Computed values

Calculations on an unsupported 8-cation-layer (101) slab cleaved from ferroelectric o-HfO2 (Pca21) (polar axis along c, under +3% biaxial strain, clean surfaces) with r2SCAN+rVV10 (remark: not checked against measurements; it may have no barrier to the lower form; only metastable) yield an avg. cation Bader charge, cation layer no. 1 from positive polar face of 2.55 e, an avg. cation Bader charge, cation layer no. 2 from positive polar face of 2.64 e, an avg. cation Bader charge, cation layer no. 3 from positive polar face of 2.65 e, an avg. cation Bader charge, cation layer no. 4 from positive polar face of 2.66 e, an avg. cation Bader charge, cation layer no. 5 from positive polar face of 2.66 e and an avg. cation Bader charge, cation layer no. 6 from positive polar face of 2.68 e. Calculations on an unsupported 5-cation-layer (111) slab cleaved from ferroelectric o-ZrO2 (Pca21) (polar axis along c, under +3% biaxial strain, clean surfaces) with r2SCAN+rVV10 (remark: not checked against measurements) yield an avg. cation Bader charge, cation layer no. 1 from positive polar face of 2.64 e, an avg. cation Bader charge, cation layer no. 2 from positive polar face of 2.68 e, an avg. cation Bader charge, cation layer no. 3 from positive polar face of 2.68 e, an avg. cation Bader charge, cation layer no. 4 from positive polar face of 2.68 e and an avg. cation Bader charge, cation layer no. 5 from positive polar face of 2.65 e.